DFT results

We ran r2SCAN on a 2D sheet of CoSe [R-3m] (4 layers) and found that its DOS within ~0.2 eV of E$_{F}$ is 0.876 states/eV per atom.